First-principles data

LDA predicts that TiIr2Ni [I-4m2] (on the lattice of TiCo2Ni) has a mean density of states in a window of roughly ±0.2 eV centred on E_F of 1.160 states/eV per atom, a mean Fermi speed of 2.166 10⁵ m/s and a maximum local spin moment of 0.000 μB.
PBEsol gives Ga5N3Se3 [Pmm2] a volume per atom of 16.0 Å³/atom.
r²SCAN predicts that ZrTi2MoZn2 [Cmmm] (-3% uniaxial strain along [001]) has a volume per atom of 16.5 Å³/atom.
r²SCAN gives Y2AgCd [P4/mmm] an a-axis lattice constant of 3.662 Å, a length of lattice vector c of 7.437 Å, a calculated density of 6.627 g/cm3, an average nearest-neighbor distance of 3.166 Å, a minimum first-shell coordination distance d_min of Cd of 3.234 Å and a distance from cadmium to the furthest atom in its first coordination sphere of 3.718 Å.
PBEsol predicts that ScInTeS5 [P1] has a formation energy from the elements of -0.64 eV per atom.
r2SCAN+rVV10 predicts that CuO2 [Cmcm] has a mean density of states in a window of roughly ±0.2 eV centred on E_F of 0.960 states/eV per atom.
LDA predicts that CoCu3Al4 [P4/mmm] (remark: doubtful: it includes the strain energy of another functional's geometry) has a formation energy from the elements of -0.32 eV per atom.
r2SCAN+D3(BJ) gives NaAg2PCl6 [R3] an average nearest-neighbor distance of 2.335 Å and a mean bond length between the Na site and its 3 nearest neighbours of 2.637 Å.